[DFT (PBE)] SnO, sheet: formation energy from the elements = -1.3 eV/atom
[DFT (PBEsol)] O₄SnZr (space group Cmmm), under biaxial strain of -2% in the (010) plane: a = 6.665 Å, lattice parameter b = 6.913 Å, unit-cell parameter c = 3.148 Å, ρ_calc = 6.274 g/cc, mean nearest-neighbour distance = 2.043 Å, minimum distance from Sn to its nearest neighbors = 2.022 Å
[DFT (PBE)] BCT-zinc oxide, under uniaxial strain of +2% in the [001] direction, other dimensions fixed: mean nearest-neighbour distance = 1.988 Å, minimum distance from Zn to its nearest neighbors = 1.988 Å, largest Zn–ligand distance in the first coordination shell = 2.055 Å
[MEAM (force field)] δ-Al₃Pd₂, under biaxial strain of -1.5% in the (112̄0) plane: strain energy = 4.003 meV atom⁻¹, mean in-plane stress σ∥ (positive = tensile) = -2.962 GPa
[DFT (PBEsol)] cubic perovskite lead titanate, Pmmm initial structure: ΔE relative to Pm3̄m = 0.00 meV atom⁻¹
[DFT (PBE)] PtRu₂ (space group C2/c): ρ_calc = 15.33 g/cc, mean nearest-neighbour distance = 2.695 Å, a = 8.237 Å, lattice parameter b = 4.754 Å, unit-cell parameter c = 5.199 Å, conventional unit cell angle β = 122.3 degrees
[DFT (PBE)] scandium tantalate (space group Cmc2₁), (100) in-plane biaxial strain of +1.6%, no out-of-plane cell relaxation: strain energy = 4.508 meV atom⁻¹, mean in-plane stress σ∥ (positive = tensile) = 3.908 GPa
[DFT-LDA] Co₂Fe₃Pd₂ (space group R3m): maximum atom-resolved spin moment = 2.473 μ_B